DFT results

With r2SCAN+rVV10, we obtain for BaTlBi [P3m1] an incompressibility of 32 GPa.
Calculations on MoSBr [F-43m] with HSE06 yield a calculated smallest direct band-gap energy E_g,dir of 1.80 eV.
Calculations on the (2 0 1) Pt₂TiO₆ surface [C2/m] with r2SCAN+U yield a specific surface energy of 1.0 J/m².
Calculations on Ca₂Cu₉Au [Cmmm] with r2SCAN yield a magnetic moment of 0.0 μ_B/atom.
Calculations on Be₂SiAs₂Te [I-4m2] (temperature: 300) with r2SCAN+rVV10 yield a phonon thermal conductivity κ_ph in the direction where it is highest, from the Boltzmann equation with r2SCAN at room temperature of 94.07 W/(m·K), a mean κ_lat at room temperature with no phonon–isotope scattering (r2SCAN phonon BTE) of 95.28 W/(m·K), a fractional four-phonon contribution to the inverse lifetime of heat-carrying phonons at room temperature from Boltzmann transport theory at the r2SCAN level of 11.9 %, a r2SCAN BTE mean free path Λ_50 at 50% thermal conductivity accumulation at room temperature of 225.2 nm, a κ_L along a at room temperature (BTE, r2SCAN) of 94.07 W/(m·K) and a lattice thermal conductivity along the b axis at room temperature (BTE, r2SCAN) of 94.07 W/(m·K).
Calculations on Li₂Ti₂O₃ [R-3m] with r2SCAN yield a V/N of 9 Å3/atom.
Calculations on Nd₇ThB₄₈ [I4/mmm] with r2SCAN yield a shear modulus of 122 GPa and an E-modulus of 301 GPa.
Calculations on Ra₂SiO₄ [C2/m] with r2SCAN yield a r2SCAN high-frequency relative permittivity of 3.36.
Calculations on Ba₂MoO₅ [P2₁2₁2₁] with r2SCAN+U yield a V/N of 15 Å3/atom.
Calculations on Fe₅B₆ [Cmmm] with phonons alone in PBEsol, with the spins held in order, at 300 K yield a phonon-limited electron MFP at room temperature of 3.1 nm and an intrinsic (phonon-limited) resistivity ρ at room temperature of 45.76 uOhm cm.
With HSE06, we obtain for 6H-GaN a calculated smallest direct band-gap energy E_g,dir of 3.06 eV. As measured, GaN (wurtzite, P63mc) has a band gap of 3.42 eV (300 K).
Calculations on LiIn₃GaP₃TeS [P2] with r2SCAN+rVV10 yield a V/N of 25 Å3/atom.
Calculations on rock-salt SrTe [Fm-3m] (wavelength: 589) with HSE06 with independent particles, at 589 nm yield a real part of the refractive index at 589 nm from HSE06 bands (provided the direct gap exceeds the photon energy) of 2.46 and a refractive-index anisotropy Δn at 589 nm from the HSE06 electronic structure (when below the direct energy gap) of 0.000.
Calculations on Ti₆O₉(BO₃)N [P-6] with r2SCAN yield an incompressibility of 131 GPa.
With r2SCAN, for one domain at 0 K, we obtain for Sc₂TiO₅ [Cmc2₁] a magnitude of d_33 along [001] of 0.0 pC/N.
With r2SCAN+rVV10, for the best-conducting or the mean polarisation, we obtain for Cs₆InO₃ [C2/m] (wavelength: 555, thickness: 200) a lowest plasmon resonance energy (max-conductivity or avg. polarization) of 1.74 eV.